Formula, Symmetry, System, Theory, Remark, Result
Ba3ZrTa2O9, "P4/mmm, #123", -, WC, -, electronic DOS in a window of about ±0.4 eV centered on the Fermi energy 0.189 states/eV per atom
WInO4, "I4_1/a, #88", -, AM05, -, electronic DOS in a window of about ±0.4 eV centered on the Fermi energy 0.387 states/eV per atom
Sr2GeO4, "P2_1/c, #14", "substitutional H impurity at the O site (H(O)) (site 3 of 4), 1 out of 16", GGA-PBEsol, -, total spin moment ms of the cell 1 μ_B; largest atomic spin magnetic moment 0.141 μ_B
In2GaAs2Sb, "Pm, #6", "substitutional Hf impurity at the In site (Hf(In)) (site 1 of 4), doped with 12.5% hafnium", HSE, -, calculated largest gap near EF 0.499 eV; calculated occupied-unoccupied gap 0.000 eV
ZrNi2Sn, Fm-3m, "(110) surface, 8.8 Å film", GGA-PBEsol, -, electronic DOS in a window of about ±0.2 eV centered on the Fermi energy 0.780 states/eV per atom
InS, "R-3m, #166", "atomically thin sheet, 4-layer-thick film", LDA, -, harmonic mean of the directional hole effective masses 5.095 m₀
LaYAg2, "P4/mmm, #123", "(110) surface plane, slab thickness = 10.3 Å", HSE, -, electronic DOS in a window of about ±0.2 eV centered on the Fermi energy 0.672 states/eV per atom
V3Mo2Ru, "P4/mmm, #123", "(110) surface plane, slab thickness = 4.3 Å", PET-OMat-S (machine-learned potential), -, surface formation energy 2.59 J/m2
NiBiTe, "P3m1, #156", "(11-20) surface plane, slab thickness = 12.0 Å", r²SCAN+rVV10, -, calculated band gap 0.00 eV
In4GaAs2Sb3, Imm2, "(010) surface, 8.9 Å film", LDA, doubtful: it includes the strain energy of another functional's geometry, surface formation energy 0.55 J/m2
Ge3O4, "Pbam, #55", "(010) surface plane, slab thickness = 8.4 Å", HSE, -, average nearest-neighbour interatomic distance 1.895 Å; separation of the film's two opposite outermost atomic planes 6.923 Å; min. internuclear distance 1.798 Å
MnWN2, "P6_3/mmc, #194", "substitutional Cr impurity at the W site (Cr(W)), 1 out of 8", HSE03, -, largest atomic spin magnetic moment 3.990 μ_B
Sc2IrNi3, "R-3m, #166", "substitutional Mn impurity at the Sc site (Mn(Sc)), 1 out of 8", GGA-PBEsol, -, electronic DOS in a window of about ±0.4 eV centered on the Fermi energy 0.891 states/eV per atom; degree of spin polarisation around EF -6.61 %; total spin moment ms of the cell 4.698 μ_B; largest atomic spin magnetic moment 3.776 μ_B
Ru3CoNi2Al6, Amm2, "Ag substituting for Ru (next to 8 Al, 2 Co, 1 Ni and 3 Ru), 1 in 6", r²SCAN, -, substitution energy 1.60 eV
CaTlI3, -, "substitutional Cd impurity at the Tl site (Cd(Tl)) in a sheet, 1 out of 6", HSE, -, "unit-cell parameter a 4.583 Å; length of lattice vector b 12.87 Å; out-of-plane distance between the outermost atoms 4.463 Å; doped-site bond distance d_avg, averaged over the 5 nearest neighbours 3.371 Å; relative variation of the area per atom -0.562 %"
Sn2PtS4Se2, "Cm, #8", -, rev-vdW-DF2, doubtful: it includes the strain energy of another functional's geometry, ΔEf -0.40 eV/atom